Q: What does HSE give for Ba2SrCaO4 (P4/mmm) (remark: doubtful: two programs disagree under PBEsol)?
A: The energy of mixing from Sr3CaO4 and Ba3CaO4 in the Pm-3m structure is 29.28 meV/atom.

Q: What does LDA (VWN) give for BaSr₂CaO₄ (P4/mmm) (remark: doubtful: it includes the strain energy of another functional's geometry)?
A: The energy of mixing from Sr3CaO4 and Ba3CaO4 in the Pm-3m structure is 36.67 meV/atom.